Calculated properties

formula; space group; system; functional; result; expt.
Mo2SiAs; P-6m2, no. 187; (20-23) surface plane; DFT-PBEsol; surface energy 2.35 J/m²; -
V3B7O13I; F-43c; -; r²SCAN+U; bulk modulus 166 GPa; -
NaSrHgBi; F-43m, no. 216; -; r²SCAN+rVV10; calculated band gap 0.64 eV; -
NaIn5Te8; I-4m2, no. 119; temperature: 600, bands: hse06, carriers: holes, doping: 19; r²SCAN's bands fitted to HSE06's (with spin-orbit coupling); band gap of the bands used, in HSE06 with spin-orbit coupling 0.67 eV; -
Cs2W3Mo3Te6; P-6; temperature: 300; Boltzmann equation in r²SCAN+rVV10; "mean lattice thermal conductivity in r2SCAN with dispersion forces at 300 K 2.11 W/(m K); lattice thermal conductivity in its worst direction at 300 K by the Boltzmann equation in r2SCAN 0.58 W/(m K); ratio of the best direction's lattice thermal conductivity to the worst's at 300 K by the Boltzmann equation in r2SCAN 8.85; mean width of the phonons, as a share of their frequency, at 300 K by the Boltzmann equation in r2SCAN 1.35 %; share of the lattice thermal conductivity that is tunnelling between modes at 300 K by the Boltzmann equation in r2SCAN 2.66 %"; -
TiVO3; R3c, no. 161; start: r²SCAN; DFT (r²SCAN); band gap of the r2SCAN run from which G0W0 starts 0.56 eV; -
Be3MoN4; P-43m, no. 215; -; hybrid DFT (HSE06); "calculated least direct gap 3.88 eV; density 4.24 g/cm³; energy above competing phases 126 meV/atom"; -
wurtzite SiC; -; -; r²SCAN+rVV10; "density 3.23 g/cm³; energy above competing phases -319 meV/atom; cohesive energy 6.58 eV/atom"; "density = 3.2 g/cm³ (2H wurtzite, single crystal, X-ray density, X-ray diffraction); SiC (phase not stated): cohesive energy = 283 kcal/mol, or 6.14 eV per atom (heat of vaporization)"
YCoC; Cmcm; no spin; DFT (r2SCAN); volume 14.7 Å³ per atom; -
AgGeS; P-3m1, no. 164; -; HSEsol; calculated band gap 0.00 eV; -
Y4SbTe3; Pm-3m; -; r²SCAN+rVV10; volume 29.1 Å³ per atom; -
Ir2Pt3P10; P21/c; -; DFT (r2SCAN); bulk modulus 195 GPa; -